Simulation summary

Compound, Symmetry, Case, Theory, Remark, Result
amorphous oxide with a metal composition of In:Ga:Zn = 3:1:2, -, "Ga atom (bonded to 5 O; 3.18 Å from the defect) at an O vacancy holding two H (charge +2; as one H on metal and a hydroxyl; the missing O was bonded to 2 In and 1 Ga; nearest metals In at 2.1 Å, In at 2.4 Å, Ga at 2.4 Å, Ga at 3.2 Å and Zn at 3.5 Å)", LAK on r²SCAN geometries, such values missed their lab check; a learned potential made the glass, ⁷¹Ga quadrupolar coupling constant C_Q -19.4 MHz
tetragonal MoSi2 (molybdenum disilicide), #139, "random distribution of interstitial hydrogen, 5.8 per 100 lattice sites", PBEsol, -, N(EF) 0.20 states/(eV atom)
4H-silicon carbide, -, "V(Si)–V(C) complex, 4H polytype, charge -3, spin 1/2, on the hexagonal site of C and the quasi-cubic site of Si, about Cs symmetry, nucleus: Si with 3 C at 1.87 to 1.90 Å, with the most spin", HSE06, the isotropic part lacks core polarization, isotropic hyperfine interaction with the ²⁹Si nucleus -423 MHz; ²⁹Si dipolar hyperfine coupling T (A∥ = a_iso + 2T) -49.6 MHz
H3O⁺-assisted Si–O bond cleavage by HF in the low-k organosilicate cluster model Si(CH3)(OH)2-OSi(OH)3 in aqueous solution, -, "3 further explicit waters, etchant at 1 mol/L, its parts already together, associative path", ωB97M-V/SMD//B3LYP-D4, "this method missed its lab check; in ωB97M-V/SMD it lies below a neighboring minimum, so is no barrier from that side", ΔG‡ for H transfer via TS3 measured from the separated reactants at 25 °C 38.2 kJ mol⁻¹